Simulation summary

RbMnSn2Br8 in P-1 was studied in r2SCAN+U+rVV10, where its total magnetic moment per atom equals 0.00 μB/atom. Within r2SCAN+U, orthorhombic Mn₃Fe₂O₈ in #31 is found to have a total magnetic moment per atom of 0.08 μB/atom. Ba3LaIr2O9 in C2/c was studied in DFT (r2SCAN), where its total magnetic moment per atom equals 0.07 μB/atom. Within r2SCAN+U, trigonal YCrIrO₆ in #163 is found to have a total magnetic moment per atom of 0.00 μB/atom. Pd3Ag in I4/mmm was studied in DFT (r2SCAN), where its total magnetic moment per atom equals 0.17 μB/atom. orthorhombic Ba₄Ag in #43 was studied in DFT (r2SCAN), where its total magnetic moment per atom equals 0.13 μB/atom. Within DFT (r2SCAN), La2AlSi in Amm2 is found to have a total magnetic moment per atom of 0.00 μB/atom. Within DFT (r2SCAN), YbPu(PO4)2 in C2 is found to have a total magnetic moment per atom of 0.33 μB/atom. Zr8Co2Ru in C2/m was studied in DFT (r2SCAN), where its total magnetic moment per atom equals 0.00 μB/atom. messelite (Ca₂Fe(PO₄)₂·2H₂O) was studied in r2SCAN+U, where its total magnetic moment per atom equals 0.00 μB/atom. Within DFT (r2SCAN), hexagonal Hf₃Zr₃FeGa₂ in #189 is found to have a total magnetic moment per atom of 0.00 μB/atom. tetragonal Hf₂TiGa₂ in #127 was studied in DFT (r2SCAN), where its total magnetic moment per atom equals 0.00 μB/atom. Mn2Se3 in C2/m was studied in DFT (r2SCAN), where its total magnetic moment per atom equals 1.60 μB/atom. Cs5CdNi4F15 in P63/mmc was studied in r2SCAN+U, where its total magnetic moment per atom equals 0.00 μB/atom. orthorhombic Mo₃Mn₃B₈ in #25 was studied in DFT (r2SCAN), where its total magnetic moment per atom equals 0.00 μB/atom. Within r2SCAN+U, Rb2KPuCl6 in P21/c is found to have a total magnetic moment per atom of 0.50 μB/atom.